crystal  symmetry  case  functional  remark  result  experiment
SrHf4N5  I4/m  -  r2SCAN  -  lowest energy change on exchanging the positions of two dissimilar atoms -1.14 eV  -
FeCo4Ga  C2/m  -  r2SCAN  -  volume per atom 11.5 Å³/atom  -
Ba4GeP4  P-43n  -  r²SCAN+rVV10  -  total magnetic moment per atom 0.00 Bohr magnetons per atom  -
LaMgCu2(0001) surface  P63/mmc  -  r2SCAN  -  r²SCAN adsorption energy of S -3.803 eV  -
TbTaO4  C2/c  -  r2SCAN  4f moments left out  total magnetic moment per atom 0.00 Bohr magnetons per atom  -
Nb2Fe3Al(10-12) surface  P63/mmc  -  r2SCAN  -  surface energy σ 2.68 J/m2  -
Y4Al2O9  P21/c  Co on Al's site  r²SCAN, against HSE06's band edges  -  donor level below the CBM 4.25 eV; acceptor level above the VBM 3.36 eV; depth ΔE of the deepest defect level from the closer of E_c and E_v 2.67 eV; defect PL peak position 2.30 eV; classical capture barrier height in the configuration coordinate diagram 1.24 eV  -
Sr4RhPt  C2/c  -  r2SCAN  -  compression modulus 31 GPa  -
Sr12BiCu12Sc11Se36  C2/m  -  r2SCAN  -  total magnetic moment per atom 0.00 Bohr magnetons per atom  -
double perovskite La2NiMnO6(111) surface  P21/c  -  r2SCAN  -  ionization potential (IP) 5.51 eV  -
Sc14Zr21N28S  R-3  spin-restricted  r2SCAN  -  calculated band gap 0.00 eV  -
MgPd(101) surface  P4/mmm  -  r2SCAN  -  surface energy σ 1.19 J/m2  -
ordered NiGe0.125Si0.875  P-1  point defect Cl_i  r2SCAN  -  relaxation volume Ω_rel of an interstitial chlorine atom 25.6 Å³; Δμ_tot of the cell upon incorporation of a single Cl atom 0.00 μ_B  -
Bi3SbSe3  P21/m  -  HSE06  -  calculated smallest direct band-gap energy E_g,dir 0.76 eV; calculated energy gap including spin-orbit interaction 0.00 eV  -
Zr5CoSb3  P63/mcm  -  r²SCAN+rVV10  -  formation energy -0.76 eV atom⁻¹  -
HgCdTe2  P-4m2  (112) surface  r²SCAN+rVV10  -  surface energy σ 0.31 J/m2  -
Sr3Ga2O6  I4/mmm  -  r2SCAN  -  splitting between the lowest and next conduction bands at the conduction band minimum 1.64 eV; minimum VB1–VB2 splitting over states near the VBM 0.08 eV; m_h* along the lightest direction 0.83 mₑ; energy separation between the VBM and the opposite-spin valence band edge 0.00 eV; energy separation between the highest and second-highest valence bands at the VBM k-point 0.12 eV  -
HfTi3N4  Pm-3m  (100) surface  RPBE  -  hydrogen adsorption energy calculated with the RPBE functional -0.074 eV  -
Al48Ge11O94(CO2)  C2/m  -  r2SCAN  -  volume per atom 9.9 Å³/atom  -
WCd7Zn8Si16P32  I-4  -  r2SCAN  -  G 50 GPa; modulus of elasticity 126 GPa  -
Zr6Mn7(001) surface  C2/m  -  r2SCAN  -  vacuum work function 3.45 eV  -
In2AlP3  I-4m2  -  HSE06  -  calculated smallest direct band-gap energy E_g,dir 2.16 eV  -
Mo3Zn2N  P4132  interstitial Fe  r2SCAN  -  binding energy (BE) of one additional Fe atom -4.10 eV; relaxation volume Ω_rel of an interstitial iron atom 15.8 Å³; Δμ_tot of the cell upon incorporation of a single Fe atom 2.19 μ_B  -
Ti4Zn2O  C2/m  -  PBEsol  -  total magnetic moment per atom 0.00 Bohr magnetons per atom  -
LaTaSi3(11-20) surface  P63/mmc  -  r2SCAN  -  surface energy σ 1.55 J/m2  -
delta′-SrSiO3  P21/c  -  r2SCAN  -  electronic part of the relative permittivity at the r²SCAN level 2.83  -
Mg3HgS4  P-43m  O on S's site  r²SCAN, against HSE06's band edges  -  donor level below the CBM 2.67 eV; depth ΔE of the deepest defect level from the closer of E_c and E_v 0.31 eV; defect PL peak position 1.88 eV; classical capture barrier height in the configuration coordinate diagram 1.13 eV  -
Mg2PbN(0001) surface  P63/mmc  -  RPBE  -  hydrogen adsorption energy calculated with the RPBE functional -0.30 eV  -
ordered Mg0.5Cd0.5GeAs2  I-4  -  DD-RSH-CAM with spin-orbit coupling  -  calculated band gap 1.18 eV  -
LiAlO2  P41212  -  r2SCAN  -  density ρ 2.63 g/cm³; energy relative to competing phases 11 meV atom⁻¹; cohesive energy 5.67 eV atom⁻¹  density 2.55 g/cm³ (γ)
ZnNiAl4O8  F-43m  -  r²SCAN+U  -  calculated band gap 3.20 eV  -
Ag8Al7CrO16  P-3m1  -  r²SCANh  -  calculated band gap 2.49 eV  -